SrLaTeSe [R3m] by GGA-PBEsol -> density of states within about 0.4 eV of the Fermi level 0.470 states/eV per atom
ScCoNiGa [F-43m], neutral Sc-on-Ga antisite, 32-atom cell by r²SCAN+rVV10 -> density of states within about 0.4 eV of the Fermi level 0.329 states/eV per atom, spin polarisation near the Fermi level 54.90 %, net spin moment of the cell 8.059 μB, largest spin moment on one atom 1.202 μB
LaAu9Zn3 [P-1], neutral Zn vacancy (6-fold site), 26-atom cell by r2SCAN meta-GGA -> density of states within about 0.4 eV of the Fermi level 0.312 states/eV per atom
Sc₈C₂N₃ [C2/m] by BEEF-vdW (remark: doubtful: the average over energy may be far from the value at the Fermi level itself, and can even change the other way) -> density of states within about 0.4 eV of the Fermi level 0.513 states/eV per atom